Simulation summary

GdNi$_{5}$ (#216)
functional: r2SCAN meta-GGA
density: 9.45 g/cm³
energy above competing phases: 135 meV/atom
cohesive energy: 4.69 eV/atom
states at Fermi level: 1.20 per eV per atom
expt.: GdNi5 (CaCu5 type, P6/mmm): density 9.07 g/cm³ (X-ray density from lattice constants)

CsBH4S4 (P4/n)
functional: HSE06 hybrid DFT
calculated band gap: 5.19 eV

YMnAl (#91)
functional: r2SCAN meta-GGA
density: 4.72 g/cm³
cohesive energy: 4.03 eV/atom
states at Fermi level: 0.899 per eV per atom

KLi$_{2}$PS$_{4}$ (#121)
functional: r2SCAN meta-GGA
electronic permittivity by r2SCAN: 3.89

Ba$_{2}$XeO$_{6}$ (#225)
functional: GGA-PBE
calculated least direct gap: 1.92 eV

Mn$_{5}$CuAu$_{3}$ (#5)
functional: r2SCAN meta-GGA
net magnetic moment: 0.00 μB/atom

FeAu(CN)$_{3}$ (#2)
functional: r2SCAN meta-GGA
density: 4.26 g/cm³
energy above competing phases: 483 meV/atom
cohesive energy: 5.22 eV/atom

RhTe$_{3}$ (#58)
functional: GGA-PBEsol
volume: 25.0 Å³/atom